With r2SCAN-L, we obtain for PTe in I4/mmm, #139 a volume of 25.6 Å³ per atom. Calculations on KCaCO3F in P-6m2 with r2SCAN yield a computed smallest direct gap of 4.968 eV. With TM, we obtain for Hf2N4VZr in Pmmm, #47 (remark: doubtful: the run may have ended in a false, metastable or unconverged electronic or spin state) a magnetic moment of 0.00 μB per atom. Calculations on Cs2Sn2O3 in R-3m with r2SCAN0 yield a computed band gap of 2.48 eV. Calculations on Hg5Te7Zn2 in I-4m2, #119 with Stillinger-Weber (force field) (remark: without LO-TO splitting) yield a highest zone-center phonon of 257 cm⁻¹. With PBEsol0, we obtain for AgCuSSiTe3Zn in P1, #1 a computed smallest direct gap of 1.708 eV. Calculations on C2Si3 in Cm, #8 (+1.6% biaxial strain in the (001) plane, other dimensions held) with r2SCAN+D4 yield a computed band gap of 0.00 eV. With PET-OMat-S+D3(BJ) (machine-learned potential), we obtain for Hg4SSeTe2 in I-42m, #121 a lowest optical phonon at the zone centre (negative if imaginary) of 10.56 cm⁻¹. Calculations on Cu2SSeSnTe in P2_1, #4 with HSE06 yield a volume of 24.2 Å³ per atom. With r2SCAN, we obtain for AgHfY in P2_1/m, #11 a volume of 23.3 Å³ per atom. Calculations on Ge5Sn in I-4m2, #119 with HSE06 (remark: doubtful) yield a computed smallest direct gap of 0.204 eV. Calculations on YPtAl in P-62m with HSE06 yield a bulk modulus of 116 GPa.